## HfO$_2$ in the polar orthorhombic Pca2_1 phase, on a (101) polar-phase template at 0% epitaxial strain, each phase in its own minimum-energy orientation
PBEsol results
remark: not checked against measurements
energy relative to the polar orthorhombic Pca2_1 film: 0.0 meV per formula unit

## ZrO$_2$:Sc (Pca2₁, 6.25% cation-site substitution, 1.56% of O sites vacant for charge balance), film constrained in plane to the (001) net of the polar phase, biaxially strained by +2%, own lowest-energy orientation, alloy modeled by one Zr$_{30}$Sc$_2$O$_{63}$ SQS
PBEsol results
remark: not checked against measurements
energy relative to the polar orthorhombic Pca2_1 film: -12.6 meV per formula unit

## HfO$_2$:Al (Pca2₁, 6.25% cation-site substitution, 1.56% of O sites vacant for charge balance), film constrained in plane to the (111) net of the polar phase, biaxially strained by 0%, own lowest-energy orientation, alloy modeled by one Hf$_{30}$Al$_2$O$_{63}$ SQS
r²SCAN results
remark: not checked against measurements
energy relative to the polar orthorhombic Pca2_1 film: 0.0 meV per formula unit

## tetragonal (P42/nmc) phase of Hf$_{0.5}$Zr$_{0.5}$O$_2$ doped with Ga on 6.25% of cation sites, with 1.56% of the O sites vacant for charge compensation, film constrained in plane to the (111) net of the polar phase, biaxially strained by -1%, own lowest-energy orientation, alloy modeled by one Hf$_{15}$Zr$_{15}$Ga$_2$O$_{63}$ SQS
HSE06 on r2SCAN+rVV10 geometries results
remark: the same calculation in r2SCAN+rVV10 missed its lab check; the tetragonal cell is distorted, and is tetragonal only on average
energy relative to the polar orthorhombic Pca2_1 film: 3.4 meV per formula unit

## Mg-substituted m-phase HfO$_2$ (P21/c) with a Mg cation fraction of 3.12% and a compensating O-vacancy fraction of 1.56%, film constrained in plane to the (001) net of the polar phase, biaxially strained by -1%, own lowest-energy orientation, alloy modeled by one Hf$_{31}$MgO$_{63}$ SQS
HSE06 on r2SCAN+rVV10 geometries results
remark: not checked against measurements
energy relative to the polar orthorhombic Pca2_1 film: -54.8 meV per formula unit

## Ca-substituted m-phase ZrO$_2$ (P21/c) with a Ca cation fraction of 3.12% and a compensating O-vacancy fraction of 1.56%, film constrained in plane to the (001) net of the polar phase, biaxially strained by -2%, own lowest-energy orientation, alloy modeled by one Zr$_{31}$CaO$_{63}$ SQS
PBEsol results
remark: not checked against measurements
energy relative to the polar orthorhombic Pca2_1 film: -33.2 meV per formula unit

## tetragonal (P42/nmc) HfO2 with uncompensated vacancies on 1.56% of the O sites, clamped to the polar phase's (111) plane at 0% biaxial strain, in its own lowest orientation, Hf32O63 cell
HSE06 on r2SCAN+rVV10 geometries results
remark: the same calculation in r2SCAN+rVV10 missed its lab check
energy relative to the polar orthorhombic Pca2_1 film: 74.0 meV per formula unit

## tetragonal (P42/nmc) phase of ZrO$_2$ doped with Ba on 3.12% of cation sites, with 1.56% of the O sites vacant for charge compensation, film constrained in plane to the (111) net of the polar phase, biaxially strained by +1%, own lowest-energy orientation, alloy modeled by one Zr$_{31}$BaO$_{63}$ SQS
r2SCAN+rVV10 results
remark: this method missed its lab check; the tetragonal cell is distorted, and is tetragonal only on average
energy relative to the polar orthorhombic Pca2_1 film: 18.4 meV per formula unit

## Ba-substituted m-phase HfO$_2$ (P21/c) with a Ba cation fraction of 3.12% and a compensating O-vacancy fraction of 1.56%, film constrained in plane to the (001) net of the polar phase, biaxially strained by -3%, own lowest-energy orientation, alloy modeled by one Hf$_{31}$BaO$_{63}$ SQS
r2SCAN+rVV10 results
remark: not checked against measurements
energy relative to the polar orthorhombic Pca2_1 film: -22.0 meV per formula unit

## ZrO$_2$ (monoclinic, P21/c), on a (001) polar-phase template at +3% epitaxial strain, each phase in its own minimum-energy orientation
LDA results
remark: not checked against measurements
energy relative to the polar orthorhombic Pca2_1 film: -107.1 meV per formula unit

## antipolar orthorhombic (Pbca) Hf$_{0.5}$Zr$_{0.5}$O$_2$ doped with 6.25 cat.% Ge, film constrained in plane to the (111) net of the polar phase, biaxially strained by -1%, own lowest-energy orientation, alloy modeled by one Hf$_{15}$Zr$_{15}$Ge$_2$O$_{64}$ SQS
PBEsol results
remark: not checked against measurements
energy relative to the polar orthorhombic Pca2_1 film: 0.2 meV per formula unit

## tetragonal (P42/nmc) HfO2 with Ce on 6.25% of the cation sites, clamped to the polar phase's (111) plane at +1% biaxial strain, in its own lowest orientation, one quasi-random Hf30Ce2O64 cell
HSE06 on r2SCAN+rVV10 geometries results
remark: the same calculation in r2SCAN+rVV10 missed its lab check; the tetragonal cell is distorted, and is tetragonal only on average
energy relative to the polar orthorhombic Pca2_1 film: 59.4 meV per formula unit

## polar orthorhombic (Pca21) ZrO2 with Ti on 6.25% of the cation sites, clamped to the polar phase's (111) plane at -2% biaxial strain, in its own lowest orientation, one quasi-random Zr30Ti2O64 cell
LDA results
remark: not checked against measurements
energy relative to the polar orthorhombic Pca2_1 film: -0.4 meV per formula unit

## Hf$_{0.5}$Zr$_{0.5}$O$_2$ in the antipolar orthorhombic phase, space group Pbca (No. 61), film constrained in plane to the (111) net of the polar phase, biaxially strained by +1%, own lowest-energy orientation, alloy modeled by one Hf$_{16}$Zr$_{16}$O$_{64}$ SQS
HSE06 on r2SCAN+rVV10 geometries results
remark: not checked against measurements
energy relative to the polar orthorhombic Pca2_1 film: -5.4 meV per formula unit

## HfO$_2$:Sr (Pca2₁, 3.12% cation-site substitution, 1.56% of O sites vacant for charge balance), film constrained in plane to the (001) net of the polar phase, biaxially strained by 0%, own lowest-energy orientation, alloy modeled by one Hf$_{31}$SrO$_{63}$ SQS
LDA results
remark: not checked against measurements
energy relative to the polar orthorhombic Pca2_1 film: 0.0 meV per formula unit

## Pca2₁ ZrO$_2$ with 6.25% Ge on the cation sites, film constrained in plane to the (111) net of the polar phase, biaxially strained by 0%, own lowest-energy orientation, alloy modeled by one Zr$_{30}$Ge$_2$O$_{64}$ SQS
r2SCAN+rVV10 results
remark: not checked against measurements
energy relative to the polar orthorhombic Pca2_1 film: 0.0 meV per formula unit

## Ce:Hf$_{0.5}$Zr$_{0.5}$O$_2$ in the non-polar Pbcn phase, 6.25% Ce on cation sites, film constrained in plane to the (001) net of the polar phase, biaxially strained by -1%, own lowest-energy orientation, alloy modeled by one Hf$_{15}$Zr$_{15}$Ce$_2$O$_{64}$ SQS
PBEsol results
remark: not checked against measurements
energy relative to the polar orthorhombic Pca2_1 film: 75.9 meV per formula unit

## Ti-doped m-Hf$_{0.5}$Zr$_{0.5}$O$_2$ (P21/c), 6.25 cat% Ti, film constrained in plane to the (001) net of the polar phase, biaxially strained by +2%, own lowest-energy orientation, alloy modeled by one Hf$_{15}$Zr$_{15}$Ti$_2$O$_{64}$ SQS
HSE06 on r2SCAN+rVV10 geometries results
remark: not checked against measurements
energy relative to the polar orthorhombic Pca2_1 film: -92.0 meV per formula unit

## antipolar orthorhombic (Pbca) ZrO2 with Mg on 3.12% of the cation sites and compensating vacancies on 1.56% of the O sites, clamped to the polar phase's (001) plane at -1% biaxial strain, in its own lowest orientation, one quasi-random Zr31MgO63 cell
r²SCAN results
remark: not checked against measurements
energy relative to the polar orthorhombic Pca2_1 film: -12.6 meV per formula unit

## tetragonal (P42/nmc) phase of Hf$_{0.5}$Zr$_{0.5}$O$_2$ doped with Ca on 3.12% of cation sites, with 1.56% of the O sites vacant for charge compensation, film constrained in plane to the (001) net of the polar phase, biaxially strained by -3%, own lowest-energy orientation, alloy modeled by one Zr$_{16}$Hf$_{15}$CaO$_{63}$ SQS
LDA results
remark: the same calculation in r2SCAN+rVV10 missed its lab check
energy relative to the polar orthorhombic Pca2_1 film: -12.7 meV per formula unit

## Pca2₁ HfO$_2$ with 6.25% Ti on the cation sites, film constrained in plane to the (111) net of the polar phase, biaxially strained by +3%, own lowest-energy orientation, alloy modeled by one Hf$_{30}$Ti$_2$O$_{64}$ SQS
r2SCAN+rVV10 results
remark: not checked against measurements
energy relative to the polar orthorhombic Pca2_1 film: 0.0 meV per formula unit

## tetragonal (P42/nmc) phase of ZrO$_2$ doped with Al on 6.25% of cation sites, with 1.56% of the O sites vacant for charge compensation, film constrained in plane to the (001) net of the polar phase, biaxially strained by -1%, own lowest-energy orientation, alloy modeled by one Zr$_{30}$Al$_2$O$_{63}$ SQS
PBEsol results
remark: the same calculation in r2SCAN+rVV10 missed its lab check
energy relative to the polar orthorhombic Pca2_1 film: -2.0 meV per formula unit

## tetragonal (P42/nmc) phase of ZrO$_2$ doped with Y on 6.25% of cation sites, with 1.56% of the O sites vacant for charge compensation, film constrained in plane to the (111) net of the polar phase, biaxially strained by -2%, own lowest-energy orientation, alloy modeled by one Zr$_{30}$Y$_2$O$_{63}$ SQS
LDA results
remark: the same calculation in r2SCAN+rVV10 missed its lab check
energy relative to the polar orthorhombic Pca2_1 film: -38.8 meV per formula unit

## tetragonal (P42/nmc) phase of HfO$_2$ doped with Ca on 3.12% of cation sites, with 1.56% of the O sites vacant for charge compensation, film constrained in plane to the (111) net of the polar phase, biaxially strained by -1%, own lowest-energy orientation, alloy modeled by one Hf$_{31}$CaO$_{63}$ SQS
HSE06 on r2SCAN+rVV10 geometries results
remark: the same calculation in r2SCAN+rVV10 missed its lab check; the tetragonal cell is distorted, and is tetragonal only on average
energy relative to the polar orthorhombic Pca2_1 film: 38.3 meV per formula unit